Calculated properties

According to HSEsol, the (001) surface of V2MoO6 [P42/mnm] (12.3 Å film) has an electron work function of 4.15 eV.

According to r2SCAN+SOC, rhombohedral AuGaPd2Sc4(10-10) [R-3m] (4.0 Å thick film) has an electron work function of 3.29 eV.

According to rev-vdW-DF2, the (001) surface of Ta3GeSi5 [C2] (6.6 Å film) has an electron work function of 4.60 eV.

According to vdW-DF-cx, monoclinic Cu2PdPt8(100) [C2/m] (13.4 Å thick film) has an electron work function of 5.16 eV.

At the BEEF-vdW level, monoclinic Ag5Ga4Zn2(110) [C2/m] (9.0 Å thick film) shows an electron work function of 4.29 eV.

At the HISS level, the (110) surface of Au5Zn4Ge [P4/mmm] (9.1 Å film) shows an electron work function of 4.83 eV.

According to DFT-PBEsol, trigonal CHf4N3(11-20) [P-3m1] (7.9 Å thick film) has an electron work function of 3.84 eV.

According to mBEEF, orthorhombic NiPTa(100) [Pnma] (12.1 Å thick film) has an electron work function of 5.08 eV.

According to DFT (LDA), tetragonal CuNi2Ru(110) [P4/mmm] (7.3 Å thick film) has an electron work function of 4.91 eV.

According to optB88-vdW, monoclinic Au4Ga2Y3(001) [C2/m] (7.7 Å thick film) has an electron work function of 4.26 eV.

According to DFT (r2SCAN), tetragonal Ir5MoTi4(101) [P4/mmm] (8.5 Å thick film) has an electron work function of 3.91 eV.

At the SOGGA level, trigonal AgAuCuIn(11-20) [P3m1] (8.9 Å thick film) shows an electron work function of 4.30 eV.

According to DFT-PBEsol, cubic CoIrSiTi(110) [F-43m] (10.4 Å thick film) (remark: not the ground state) has an electron work function of 4.47 eV.

According to DFT (r2SCAN), K2NiF4-type CoF4K2(001) [I4/mmm] (13.0 Å thick film) has an electron work function of 2.64 eV.

According to hybrid DFT (HSE06), hexagonal SrZn2(11-20) [P6_3/mmc] (8.7 Å thick film) has an electron work function of 3.19 eV.

According to r2SCAN+SOC, trigonal AgAl2Au2Ca(11-20) [P-3m1] (8.9 Å thick film) has an electron work function of 4.18 eV.

According to BLYP, tetragonal AlCr5(101) [P4/mmm] (10.9 Å thick film) (remark: doubtful) has an electron work function of 3.13 eV.

At the DFT (r2SCAN) level, tetragonal Co2Fe2Pd(110) [I4/mmm] (7.9 Å thick film) shows an electron work function of 4.67 eV.

According to DFT (r2SCAN), a (0001) film of HfPd3 (about 12 Å thick) has an electron work function of 4.92 eV.

At the DFT-PBEsol level, the (001) surface of Rh5NiIn6 [P2/m] (13.7 Å film) (remark: doubtful: the k-mesh, or the interpolation on it, may be too coarse) shows an electron work function of 4.66 eV.

At the r2SCAN+SOC level, hexagonal Ga5IrZr3(10-10) [P-62m] (23.0 Å thick film) shows an electron work function of 3.60 eV.

According to HISS, tetragonal Co4Ge6Mn(001) [I-42m] (12.8 Å thick film) (remark: doubtful) has an electron work function of 5.52 eV.

According to hybrid DFT (HSE06), a (001)-oriented film of AgHfSc (thickness ≈ 12 Å, indexed as {001} in the underlying tetragonal cell) has an electron work function of 3.75 eV.

According to r2SCAN+SOC, hexagonal Au2Ga2Sn(0001) [P6_3/mmc] (12.8 Å thick film) has an electron work function of 4.22 eV.